Computed values

Calculations on a single Sn adatom on bare α-Al2O3(0001) (unreacted with the surface) with r2SCAN+rVV10 (remark: this method missed its lab check) yield an adatom binding energy Eb, free-atom reference (positive = bound) of 1.92 eV.

With rev-vdW-DF2, we obtain for a single Pt adatom on 1L-WSe2 (no chemical reaction with the support) (remark: the same calculation in r2SCAN+rVV10 missed its lab check; the program warned about an electronic state) an adatom binding energy Eb, free-atom reference (positive = bound) of 2.67 eV.

With rev-vdW-DF2, we obtain for a single Ir adatom on α-cristobalite SiO2(101) with 4.9 NH2 per nm² (no chemical reaction with the support) (remark: the same calculation in r2SCAN+rVV10 missed its lab check; the surface is metastable, as it has a lower form) an adatom binding energy Eb, free-atom reference (positive = bound) of 3.22 eV.

Calculations on an isolated Co adatom on H-covered Si(111) (H bound 1:1 to the top-layer Si atoms) (incl. any reaction with the surface) with HSE06+D3(BJ)//r2SCAN+rVV10 (remark: the same calculation in r2SCAN+rVV10 missed its lab check; an atom lies within the surface; it reacts with the surface, and a lower structure may well be missing) yield an adatom binding energy Eb, free-atom reference (positive = bound) of 2.20 eV.

Calculations on a single Sn adatom on Ru(0001) (unreacted with the surface) with DFT-PBEsol (remark: the same calculation in r2SCAN+rVV10 missed its lab check; the program warned about an electronic state) yield an adatom binding energy Eb, free-atom reference (positive = bound) of 4.78 eV.

Calculations on a single Ti adatom on clean TiN(100) (no chemical reaction with the support) with DFT-PBEsol (remark: the same calculation in r2SCAN+rVV10 missed its lab check) yield an adatom binding energy Eb, free-atom reference (positive = bound) of 3.44 eV.

With RPBE, we obtain for a single Al adatom on the Mo(110) surface (no chemical reaction with the support) (remark: the same calculation in r2SCAN+rVV10 missed its lab check) an adatom binding energy Eb, free-atom reference (positive = bound) of 3.54 eV.

With r2SCAN+rVV10, we obtain for one Sn atom on the otherwise adsorbate-free, distorted (100) surface of cubic TaN (no chemical reaction with the support) (remark: this method missed its lab check; the slab's magnetism may be an artefact; a soft, vacancy-free slab, unlike the real crystal) an adatom binding energy Eb, free-atom reference (positive = bound) of 3.55 eV.